DFT results

## 4H-silicon carbide (P6_3mc, No. 186), vanadium incorporated on the silicon sublattice neighboring fluorine incorporated on the carbon sublattice, 4H polytype, charge -1, spin 3/2, on the hexagonal site of Si and the quasi-cubic site of C, about Cs symmetry, nucleus: Si with 3 C at 1.86 to 1.93 Å, 2.77 Å from the atom with the most spin, mean of 2 alike
DD-PBE0 on HSE06 geometries results
remark: the isotropic part lacks core polarization
²⁹Si a_iso: -38.0 MHz
silicon-29 dipolar hyperfine coupling constant (A∥ − A_iso)/2: -6.25 MHz